DFT results

RbBeP (Pnma, no. 62); DFT-HSE06; computed bandgap energy 2.77 eV
alpha-CrF4; r²SCAN+U+rVV10; valence-band separation Ev1 − Ev2 within the VBM spin channel 0.00 eV
YTa2CrC4 (Cmcm, no. 63); DFT-r2SCAN; distance between the nearest chromium and carbon atoms 1.83 Å; distance between the nearest tantalum and carbon atoms 2.09 Å; distance between the nearest yttrium and carbon atoms 2.49 Å
C7H11MnN2O4P (P21, no. 4); r²SCAN+rVV10; elastic tensor component C11 42.6 GPa; elastic tensor component C12 19.4 GPa; elastic tensor component C13 16.9 GPa; elastic tensor component C22 46.9 GPa; elastic tensor component C23 14.2 GPa; elastic tensor component C33 32.8 GPa
C10H24AlN3 (P-1); r²SCAN+rVV10; E_above_hull 193 meV atom⁻¹; cohesive energy per atom 4.11 eV atom⁻¹; volumetric mass density 1.20 g/cc
CaV2As2 (I4/mmm, no. 139); DFT-r2SCAN; 3d-projected local density of states at the Fermi level per eV per calcium atom 0.11; 3d-projected local density of states at the Fermi level per eV per vanadium atom 1.01; 4s-projected local density of states at the Fermi level per eV per arsenic atom 0.039; 4p-projected local density of states at the Fermi level per eV per arsenic atom 0.18
Ca3Pd4Sn4 (I-43m), 119Sn Mössbauer spectrum; DFT-r2SCAN; isomer shift at Sn nuclei (CaSnO3 or SnO2 standard) 1.85 mm/s; Sn quadrupole splitting 1.47 mm/s; tin electric field gradient (Vzz) -17.8 ×10²¹ V/m²; electric field gradient asymmetry η at the tin nucleus 0.00
Ti2PdSi2 (P4/mbm); DFT-HSE06; computed bandgap energy 0.00 eV
NaIn3Cr2Cl9 (C2/m, no. 12); r²SCAN+U+rVV10; Cr magnetic moment 3.10 μ_B
V2Cr2Mn (Cmcm); DFT-r2SCAN; average Bader volume of V 11.5 Å^3; average Bader volume of Cr 13.5 Å^3; average Bader volume of Mn 14.6 Å^3
La8YIn2 (Immm); DFT-r2SCAN; elastic tensor component C11 46.4 GPa; elastic tensor component C12 30.5 GPa; elastic tensor component C13 24.9 GPa; elastic tensor component C22 46.2 GPa; elastic tensor component C23 32.6 GPa; elastic tensor component C33 34.1 GPa
Rb2PaPu2S6 (C2/m, no. 12); r²SCAN+rVV10; effective mass of holes in the a direction 8.8 m0